When LiZr3Co3SnBi2 (P3m1) (temperature: 900, bands: hse06, carriers: holes, doping: 19) is calculated with perturbation theory (r²SCAN), the electronic permittivity, as AMSET was given it is 19.1.